Within r²SCAN, the (11-20) surface of V3Cr3Ga2 (R32) (ending in 2 Cr over Cr) is found to have a work function of 4.07 eV.

The point defect Al_Mg in Li2Mg2(SO4)3 (Pbcn) (growth conditions most conducive to defect formation) was studied in r²SCAN with HSE06 band edges, where its formation energy with Fermi level in mid gap equals 1.68 eV.

Within r²SCAN, CaCuP2O7 (P21/c) is found to have a nearest neighbours (P–O) of 1.50 Å, a nearest neighbours (Cu–O) of 1.92 Å and a nearest neighbours (Ca–O) of 2.39 Å.

The point defect V_Te in diindium pentatelluride(I) (4a (0.49, 0.27, 0.74), allowed μ_i giving the lowest defect ΔH_f) was studied in r²SCAN+rVV10 with HSE06 band edges (remark: further charges may be stable), where its formation energy with Fermi level in mid gap equals 0.90 eV.